DFT results

Task: estimate the r2SCAN on HSE06 geometries result for the (Sn_Ga + Ca_Ga) complex in GaN (charge +1, spin 1/2, about C1 symmetry, nucleus: Ga with 4 N at 1.92 to 1.99 Å, 1.99 Å from the atom with the most spin).
Answer: quadrupole coupling eQVzz/h of ⁶⁹Ga 22.9 MHz and net spin on the atom (in its Voronoi cell) -0.006 electrons